Formula; Symmetry; Theory; Remark; Mixing enthalpy with respect to Pna21 AgGaS2 and Pna21 AgGaSe2 [meV per atom]
Ag4Ga4Se7S; P1; LAK; doubtful: it includes the strain energy of another functional's geometry; 1.620
triclinic Ag4Ga4Se3S5; P1, #1; LAK; doubtful: it includes the strain energy of another functional's geometry; 6.319